Computed values

- β-Si3N4 (0001) surface with NH2 and NH densities of 6.0 and 6.0 nm⁻², respectively, reaction N-SiH2Cl* + H → N-SiHCl* + H2 (hydrogen abstraction by a radical; following N-H* + SiH2Cl2 → N-SiH2Cl* + HCl; the grafted Si is bonded to one NH of the surface), surface cell area 1.50 nm²: transition-state theory on ωB97M-V//r2SCAN+rVV10 with a CCSD(T) cluster correction (remark: not checked against measurements) log10 of the reaction rate per free site in s⁻¹ from the gas at 1 Torr and 100 °C 4.0, log10 of the reaction rate per free site in s⁻¹ from the gas at 1 Torr and 200 °C 4.3, log10 of the reaction rate per free site in s⁻¹ from the gas at 1 Torr and 300 °C 4.6, log10 of the reaction rate per free site in s⁻¹ from the gas at 1 Torr and 400 °C 4.8
- low-cristobalite SiO2(101) carrying 4.9 single silanol (≡Si–OH) sites per nm², etch step (*O)3TiF + HCl(g) → (*O)2TiClF···*OH (HCl adding across the Ti-O back bond; Ti in place of the reacting Si atom), 1.63 nm² supercell: transition-state theory on HSE06-D3(BJ)//r2SCAN+rVV10 (remark: r2SCAN+rVV10 missed its lab check on barriers) log10 of the reaction rate per free site in s⁻¹ from the gas phase at 1 Torr and 25 °C 0.3, log10 of the reaction rate per free site in s⁻¹ from the gas phase at 1 Torr and 250 °C 1.3, log10 of the reaction rate per free site in s⁻¹ from the gas phase at 1 Torr and 600 °C 1.9, decadic logarithm of the barrier-crossing rate constant in s⁻¹ from the adsorbed state at 25 °C 2.5, decadic logarithm of the barrier-crossing rate constant in s⁻¹ from the adsorbed state at 250 °C 6.7, decadic logarithm of the barrier-crossing rate constant in s⁻¹ from the adsorbed state at 600 °C 8.9
- clean Si(001) 2×1, reaction SbH3(g) → SbH2* + H* (dissociative adsorption; SbH2 goes to the Si atom and H to the Ge atom) at the two atoms of one dimer (bare Si and bare Ge), surface cell area 2.36 nm²: transition-state theory on RPBE//r2SCAN+rVV10 (remark: r2SCAN+rVV10 missed its lab check on barriers; a lower path may exist) log10 of the reaction rate per free site in s⁻¹ from the gas at 1 Torr and 400 °C 0.4, log10 of the reaction rate per free site in s⁻¹ from the gas at 1 Torr and 600 °C 0.9, log10 of the reaction rate per free site in s⁻¹ from the gas at 1 Torr and 800 °C 1.3, log10 of the reaction rate per free site in s⁻¹ from the gas at 1 Torr and 1000 °C 1.5, log k (base 10, s⁻¹) referenced to the adsorbed state, T = 400 °C 8.2, log k (base 10, s⁻¹) referenced to the adsorbed state, T = 600 °C 9.1
- NH2/H-terminated Si(100)-(2×1) (one of each per dimer, all NH2 on one side of the row), etch step (*Si)2(*SiH)Si(NH2) + HF(g) → (*Si)2(*SiH)SiF + NH3(g) (HF replacing NH2), 1.18 nm² supercell: transition-state theory on HSE06-D3(BJ)//r2SCAN+rVV10 (remark: r2SCAN+rVV10 missed its lab check on barriers) log10 of the reaction rate per free site in s⁻¹ from the gas phase at 1 Torr and 250 °C 3.7, log10 of the reaction rate per free site in s⁻¹ from the gas phase at 1 Torr and 600 °C 3.0, decadic logarithm of the barrier-crossing rate constant in s⁻¹ from the adsorbed state at 25 °C 3.5, decadic logarithm of the barrier-crossing rate constant in s⁻¹ from the adsorbed state at 250 °C 7.3, decadic logarithm of the barrier-crossing rate constant in s⁻¹ from the adsorbed state at 600 °C 9.4